First-principles data

formula  space group  case  method  result
trigonal HfZr<sub>3</sub>NbS<sub>10</sub>  P3m1, No. 156  Sb substituting for S (Sb<sub>S</sub>) (site 7 of 10), 1 in 30  LDA  N(E) within ~0.4 eV of E<sub>F</sub> 0.291 states/eV per atom
trigonal Ba<sub>3</sub>Sr<sub>3</sub>AgZn<sub>2</sub>  P31m, No. 157  -  r2SCAN  N(E) within ~0.4 eV of E<sub>F</sub> 1.195 states/eV per atom
rhombohedral TaNbC<sub>2</sub>  R3m, No. 160  neutral Nb vacancy (V<sub>Nb</sub>), 28-atom cell  r2SCAN-L  N(E) within ~0.4 eV of E<sub>F</sub> 0.259 states/eV per atom
Sc3As2  Pnma  neutral As vacancy (8-fold site), 40-atom cell  r2SCAN  N(E) within ~0.4 eV of E<sub>F</sub> 0.771 states/eV per atom
trigonal Ni<sub>2</sub>AgTe<sub>3</sub>  P-3m1, No. 164  -  r2SCAN  N(E) within ~0.4 eV of E<sub>F</sub> 0.302 states/eV per atom
cubic Rh<sub>7</sub>Ni  Fm-3m, No. 225  -  PBEsol  N(E) within ~0.4 eV of E<sub>F</sub> 1.419 states/eV per atom; spin polarization near E<sub>F</sub> -1.72 %; max. atomic spin moment m<sub>s</sub> 0.780 μB
cubic W  Pm-3n, No. 223  substitutional Pt atom (Pt<sub>W</sub>) (12-fold site), 1 in 32  HSE06  N(E) within ~0.4 eV of E<sub>F</sub> 0.351 states/eV per atom
tetragonal YbPd<sub>2</sub>Pt  P4/mmm, No. 123  -  LDA (VWN)  N(E) within ~0.4 eV of E<sub>F</sub> 4.290 states/eV per atom
hexagonal BaRh<sub>6</sub>Ge<sub>4</sub>  P-6m2, No. 187  neutral Rh on the Ge site (Rh<sub>Ge</sub>) (9-fold site), 33-atom cell  r2SCAN  N(E) within ~0.4 eV of E<sub>F</sub> 0.612 states/eV per atom
hexagonal CaBSi  P-6m2, No. 187  C substituting for B (C<sub>B</sub>), 8.33% C  MN12-SX  N(E) within ~0.4 eV of E<sub>F</sub> 0.253 states/eV per atom
monoclinic Bi<sub>3</sub>Sb<sub>5</sub>P<sub>6</sub>Se<sub>2</sub>  Cm, No. 8  -  PBEsol  N(E) within ~0.4 eV of E<sub>F</sub> 0.349 states/eV per atom; mixing enthalpy with respect to Pm Bi<sub>4</sub>P<sub>3</sub>Se and Pm Sb<sub>4</sub>P<sub>3</sub>Se -0.640 meV/atom
tetragonal Hf<sub>2</sub>NbGe  P4/mmm, No. 123  neutral Hf on the Ge site (Hf<sub>Ge</sub>), 32-atom cell  AM05  N(E) within ~0.4 eV of E<sub>F</sub> 0.798 states/eV per atom
monoclinic Sc<sub>6</sub>SeS<sub>5</sub>  C2/m, No. 12  -  PBEsol  N(E) within ~0.4 eV of E<sub>F</sub> 0.504 states/eV per atom; G<sub>H</sub> 55.25 GPa; Hill Young's modulus E<sub>H</sub> 141.0 GPa; Poisson's ratio (Voigt–Reuss–Hill average) 0.276; polycrystalline longitudinal sound velocity 6.661 km/s; v<sub>t</sub> (polycrystal) 3.704 km/s
La2Sn5  P2/m  neutral N interstitial, 28-atom cell  PBEsol  N(E) within ~0.4 eV of E<sub>F</sub> 0.511 states/eV per atom
hexagonal NbMo<sub>3</sub>C<sub>2</sub>N<sub>2</sub>  P-6m2, No. 187  neutral N vacancy (V<sub>N</sub>), 32-atom cell  LDA  N(E) within ~0.4 eV of E<sub>F</sub> 0.337 states/eV per atom
hexagonal CaPd<sub>4</sub>Al<sub>6</sub>  P-6m2, No. 187  -  r2SCAN  N(E) within ~0.4 eV of E<sub>F</sub> 0.326 states/eV per atom
Ni3PtAg2Cu2Al8  Fmm2  -  r2SCAN  N(E) within ~0.4 eV of E<sub>F</sub> 0.279 states/eV per atom; mixing enthalpy with respect to Pmm2 Pt<sub>2</sub>AgCuAl<sub>4</sub> and Pmm2 Ni<sub>2</sub>AgCuAl<sub>4</sub> -4.574 meV/atom
trigonal ScZr<sub>3</sub>Zn<sub>8</sub>  P3m1, No. 156  Hf substituting for Zr (Hf<sub>Zr</sub>) (next to 12 Zn and 4 Zr), 1 in 9  HSE06  N(E) within ~0.4 eV of E<sub>F</sub> 0.702 states/eV per atom
orthorhombic Zn<sub>2</sub>GePbAs<sub>4</sub>  Fmm2, No. 42  -  v2-sregTM  N(E) within ~0.4 eV of E<sub>F</sub> 0.109 states/eV per atom
tetragonal Zr<sub>2</sub>BiO<sub>2</sub>  I4/mmm, No. 139  neutral Bi vacancy (V<sub>Bi</sub>), 25-atom cell  TM  N(E) within ~0.4 eV of E<sub>F</sub> 0.436 states/eV per atom
Cr2MoVO6  R3  neutral V-on-Cr antisite (site 1 of 2), 40-atom cell  r2SCAN  N(E) within ~0.4 eV of E<sub>F</sub> 0.344 states/eV per atom; spin polarization near E<sub>F</sub> -50.67 %; total spin magnetic moment of the cell 4.52 μB; max. atomic spin moment m<sub>s</sub> 2.474 μB
ZrCu4Al  F-43m  -  SCAN+rVV10  N(E) within ~0.4 eV of E<sub>F</sub> 0.518 states/eV per atom
orthorhombic W<sub>2</sub>C  Pbcn, No. 60  -  r2SCAN-L  N(E) within ~0.4 eV of E<sub>F</sub> 0.491 states/eV per atom
tetragonal AgAl<sub>2</sub>Cu<sub>2</sub>  P4/m, No. 83  -  PBEsol  N(E) within ~0.4 eV of E<sub>F</sub> 0.205 states/eV per atom